Calculated properties

HSEsol gives tetragonal CaB2C2 (I4/mcm) a total magnetic moment per atom of 0.00 μB/atom. r2SCAN+rVV10 gives rhombohedral CsBOTe (R-3c) a total magnetic moment per atom of 0.00 μB/atom.